DFT results

Mn2GeI6 (P-31m, no. 162), 2D form, 2 layers thick by r2SCAN+rVV10 (remark: not the ground state) → net magnetic moment 1.1 μB per atom
CeSr2O4 (100) (Pbam, no. 55), 15.2 Å slab by HSE06 → calculated band gap 3.3 eV
MoTiC (110) (I41md, no. 109), 4.5 Å slab by PBEsol → density of states within about 0.2 eV of the Fermi level 0.735 states/eV per atom
BiLa2O5 (P1, no. 1), neutral Va_O (site 4 of 5), 32-atom supercell by HSE06 → calculated widest gap near the Fermi level 2.505 eV, calculated gap between filled and empty levels 2.505 eV
CuN3C3H4Cl (P-1), neutral C interstitial, 24-atom cell by r2SCAN0 → calculated gap between filled and empty levels 2.893 eV, net spin moment of the cell 2 μB
Cu3Sn (Pm-3m), (111) surface, 4.4 Å film by r²SCAN → density of states within about 0.2 eV of the Fermi level 0.530 states/eV per atom
Au2Ni4Si7 (001) (C2/m, no. 12), 22.4 Å slab by PET-OMAD-S (machine-learned potential) → surface energy 1.9 J/m²
PdSrTe (110) (I41md, no. 109), 14.1 Å slab by r2SCAN+rVV10 → surface energy 0.7 J/m²